r²SCAN predicts that ordered Cd-for-Al substitution (1 per 8 Al sites) in aluminum nitride [P63mc, #186] (WZ structure, P3m1 Al7CdN8 cell, charge state q = 0) (remark: good to about 1 Å³) has a ΔV per Cd atom vs. the undoped host of 10.0 Å3.